First-principles data

Within DFT (r2SCAN), Ba5CoPb3O12 (Cm) is found to have a net moment of 0.14 μB per atom.
Sc2AlBiO6 (R3) (R3 order with 38% unlike pairs) was studied in MACE-MPA-0+D3(BJ) (machine-learned potential), where its energy of formation equals -2.96 eV per atom.
Within DFT (PBE), Zn₂HfSnO₆ (zinc hafnium tin oxide) (No. 146) (remark: doubtful) is found to have a hole mass (harmonic mean over directions) of 3.091 m_e.
Within DFT (PBE), intermetallic TiMoAl₄ (No. 22) is found to have a density of 4.346 g/cm³, a mean distance to the nearest neighbour of 2.694 Å, a lattice constant a of 5.031 Å, a lattice constant b of 8.372 Å, a lattice constant c of 9.136 Å and a mean distance from the Mo site to its 10 nearest neighbours of 2.785 Å.
Li2MgMn3O8 (R-3m) was studied in DFT (r2SCAN), where its volume equals 9.8 Å³ per atom.
β′-ZnAu (+4.5% [001]/[110] shear strain) was studied in DFT (r2SCAN), where its density of states within about 0.2 eV of the Fermi level equals 0.226 states/eV per atom, its mean Fermi velocity equals 15.71 10⁵ m/s, its energy relative to the unstrained cell equals 5.916 meV/atom and its shear stress equals 2.520 GPa.
ordered InP₀.₈As₀.₂ (No. 44) was studied in DFT (PBE), where its longest distance from P to its first shell of neighbours equals 2.590 Å.
Within PBE+rVV10L, wurtzite zinc(II) selenide ((0001) in-plane biaxial strain of +2%, no out-of-plane cell relaxation) is found to have a calculated band gap of 1.22 eV. Experimentally, unstrained ZnSe (wurtzite, P63mc) has a band gap of 2.8 eV (0 K, direct).
Nb2CAs MAX phase (P63/mmc) (+1.5% biaxial strain in the (0001) plane, other dimensions held) was studied in TPSS, where its density of states within about 0.2 eV of the Fermi level equals 0.344 states/eV per atom.
intermetallic InSn (No. 194) was studied in DFT (PBEsol), where its density of states within about 0.2 eV of the Fermi level equals 0.553 states/eV per atom.
Within PET-OMAD-S (machine-learned potential), intermetallic W₂Ag (No. 69) (uniaxial strain ∥ [100]: +0.75%) is found to have an energy relative to the unstrained cell of 0.498 meV/atom and a uniaxial stress, positive in tension of 1.331 GPa.
Within r2SCAN+D3(BJ), ordered Si₀.₂₅Ge₀.₇₅C (No. 215) is found to have a mean electron mass of 0.36 electron masses.
ordered Mg₀.₅Zn₀.₅O (No. 115) (+3% [100]/[001] shear strain) was studied in PET-OMAD-S (machine-learned potential), where its energy relative to the unstrained cell equals 2.176 meV/atom and its shear stress equals 1.951 GPa.
intermetallic NbMoAl₁₀ (No. 148) (uniaxial strain ∥ [0001]: -3%) was studied in PET-OMat-S (machine-learned potential), where its energy relative to the unstrained cell equals 8.040 meV/atom and its uniaxial stress, positive in tension equals -5.625 GPa.
Within PET-MAD-S 1.6+D3(BJ) (machine-learned potential), InGaS2 (P-6m2) (at 2 GPa) is found to have a volume of 22.6 Å³ per atom.
Pb₂SnTiO₆ (lead tin titanium oxide) (No. 107) was studied in MACE-MPA-0 (machine-learned potential), where its lowest optical phonon at the zone centre (negative if imaginary) equals 31.24 cm⁻¹.
Within PBE+D3(BJ), ZrHf₃S₆Se₂ (No. 6) (under biaxial strain of +4.5% in the (001) plane) is found to have a volume of 23.9 Å³ per atom.
AuGaCl₄ (gold gallium chloride) (No. 12) was studied in DFT (LDA) (remark: doubtful: it includes the strain energy of another functional's geometry), where its energy of formation equals -0.76 eV per atom.
GaB₃N₂P₂ (No. 25) was studied in PBE+D3(BJ) (remark: doubtful), where its mean electronic relative permittivity equals 8.940 and its long-wavelength refractive index (mean over directions) equals 2.990.
MoCoSi (molybdenum cobalt silicide) (No. 189) was studied in PET-MAD-S 1.6 (machine-learned potential), where its volume equals 12.4 Å³ per atom.
Al4P3As (I-42m) (-0.5% biaxial strain in the (001) plane) was studied in DFT (LDA), where its mean electron mass equals 0.31 electron masses.
hexagonal gallium(III) nitride was studied in PBE0, where its calculated smallest direct gap equals 3.534 eV. When GaN (P63mc) is measured, the band gap is 3.39 eV (300 K).
intermetallic Ti₂AgAl₅ (No. 3) was studied in EAM (force field) (remark: without LO-TO splitting), where its top optical phonon equals 289 cm⁻¹.
Within r2SCAN+rVV10, ordered MoS₁.₅Se₀.₅ (No. 156) is found to have a volume of 18.7 Å³ per atom.